Computed values

r2SCAN on r2SCAN+rVV10 geometries predicts that a surface Pt atom (bonded to H and 9 Pt, and to Si of the adsorbate; 0.2 Å above the adsorbate-free surface's top heavy atom; one of 2 alike) beside reacted SiH2Cl2 (split into Cl2Si (on Pt) and 2 × H (on Pt)) on bare Pt(111) slab (coverage 0.94 per nm²) (remark: other products may be lower) has a ground-state Bader charge of Pt of -0.46 e and a Pt Bader charge (core-hole state, incl. hole charge) of -0.32 e.